First-principles data

In2AlGaSe4 (P1), +0.8% biaxial strain parallel to (001)
functional: DFT-PBEsol
calculated band gap: 0.40 eV

Nb5Ag (Cmmm)
functional: DFT-PBEsol
θ_D^el: 332.2 K